Calculated properties

crystal & space group & case & theory & remark & result \\
\hline
TaVS2Se2 & #160 & keeping the TaMoS2Se2 lattice & rMS-RPBEl & - & net magnetic moment μ 0.17 μ_B/atom \\
MoSi2-type HfPd2 & - & - & r2SCAN & - & formation energy -0.84 eV per atom \\
Cs2I3Br & #12 & - & PBEsol+D3(BJ) & doubtful & conduction-band effective mass 0.83 m₀ \\
Hf2Mn4Al3 & #164 & ferromagnetic configuration & RPA@PBEsol & doubtful: it includes the strain energy of another functional's geometry & formation energy -0.26 eV per atom \\
CsTmS2 & #166 & - & PBEsol & - & net magnetic moment μ 0.50 μ_B/atom \\
Hf2TaSe4Te2 & #12 & +0.75% shear deformation between [010] and [001] & HSE06+D3(BJ) & - & DOS within ~0.2 eV of EF 0.223 states/eV per atom \\
Co2AgCu3 & #123 & - & AM05 & - & DOS within ~0.2 eV of EF 0.952 states/eV per atom; spin polarisation in the vicinity of the Fermi level -70.32 %; maximum local spin moment 1.653 Bohr magnetons \\
TaCo2Al5 & #139 & - & HSE06 & - & frequency of the lowest Γ-point optical mode (negative values denote imaginary frequencies) 135.2 1/cm \\
CsRbI2O6 & #6 & - & HSE06 & - & average of the 12 shortest interatomic distances from the Rb site 3.316 Å \\
SnPbGe2 & Cc & - & BEEF-vdW & doubtful: it includes the strain energy of another functional's geometry & energy relative to the ordered Pmc21 structure 2.337 meV per atom \\
MnZn3Te2Se2 & #35 & - & LDA & not the ground state & conduction-band effective mass 0.68 m₀ \\
CoNiCu & #107 & - & PBEsol & - & net magnetic moment μ 0.71 μ_B/atom \\